| formula | symmetry | theory | result |
|---|---|---|---|
| MnHgNa2Cl6 | P21/c, #14 | r2SCAN+U | Vzz at the Hg nucleus -6.22 ×10²¹ V/m²; Hg-site field-gradient asymmetry parameter 0.89 |
| AuK2As | Cmcm, #63 | r2SCAN+rVV10 | Vzz at the Au nucleus -50.3 ×10²¹ V/m²; Au-site field-gradient asymmetry parameter 0.18 |
| PtRhRu4 | C2/m, #12 | r2SCAN meta-GGA | Vzz at the Pt nucleus 1.85 ×10²¹ V/m²; Pt-site field-gradient asymmetry parameter 0.19 |
| Pt2Ge5 | C2/c, #15 | r2SCAN meta-GGA | Vzz at the Pt nucleus -5.88 ×10²¹ V/m²; Pt-site field-gradient asymmetry parameter 0.84 |
| Sc3Pt2In3 | P-62m | r2SCAN meta-GGA | Vzz at the Pt nucleus 24.6 ×10²¹ V/m²; Pt-site field-gradient asymmetry parameter 0.00 |
| Ca2IrZn | R3m | r2SCAN+rVV10 | Vzz at the Ir nucleus 11.5 ×10²¹ V/m²; Ir-site field-gradient asymmetry parameter 0.00; Ir NQCC (absolute value) 227 MHz; highest nuclear quadrupole resonance frequency of iridium 114 MHz |
| In2AuAg5 | Pbam, #55 | r2SCAN meta-GGA | Vzz at the Au nucleus -6.97 ×10²¹ V/m²; Au-site field-gradient asymmetry parameter 0.72; Au NQCC (absolute value) 92.1 MHz; highest nuclear quadrupole resonance frequency of gold 49.9 MHz |
| Zn3AuZr2 | Fmmm, #69 | r2SCAN meta-GGA | Vzz at the Au nucleus 28.7 ×10²¹ V/m²; Au-site field-gradient asymmetry parameter 0.07; Au NQCC (absolute value) 379 MHz; highest nuclear quadrupole resonance frequency of gold 190 MHz |
| IrMgY2O6 | P21/c, #14 | r2SCAN meta-GGA | Vzz at the Ir nucleus -30.5 ×10²¹ V/m²; Ir-site field-gradient asymmetry parameter 0.21; Ir NQCC (absolute value) 602 MHz; highest nuclear quadrupole resonance frequency of iridium 303 MHz |
| AuAg2AsSe4 | I-4, #82 | r2SCAN+rVV10 | Vzz at the Au nucleus -3.52 ×10²¹ V/m²; Au-site field-gradient asymmetry parameter 0.00; Au NQCC (absolute value) 46.6 MHz; highest nuclear quadrupole resonance frequency of gold 23.3 MHz |
| Ca3Pt6Al2 | Im-3m | r2SCAN meta-GGA | Vzz at the Al nucleus 4.53 ×10²¹ V/m²; Al-site field-gradient asymmetry parameter 0.00; Al NQCC (absolute value) 16.1 MHz; highest nuclear quadrupole resonance frequency of aluminum 4.82 MHz |
| OsLiRbCl6 | P312, #149 | r2SCAN+rVV10 | Vzz at the Li nucleus 0.017 ×10²¹ V/m² |
| Mg6AuIn | P-6m2 | r2SCAN meta-GGA | Vzz at the Au nucleus -4.13 ×10²¹ V/m²; Au-site field-gradient asymmetry parameter 0.00; Au NQCC (absolute value) 54.6 MHz; highest nuclear quadrupole resonance frequency of gold 27.3 MHz |
| IrV2C | P63/mmc, #194 | r2SCAN meta-GGA | Vzz at the Ir nucleus -14.3 ×10²¹ V/m²; Ir-site field-gradient asymmetry parameter 0.00 |
| Ir2Ni4NbTa | Amm2, #38 | r2SCAN meta-GGA | Vzz at the Ir nucleus 15.5 ×10²¹ V/m²; Ir-site field-gradient asymmetry parameter 0.19; Ir NQCC (absolute value) 306 MHz; highest nuclear quadrupole resonance frequency of iridium 154 MHz |
| AgPt2Zr | I4/mmm, #139 | r2SCAN meta-GGA | Vzz at the Pt nucleus 4.02 ×10²¹ V/m²; Pt-site field-gradient asymmetry parameter 0.00 |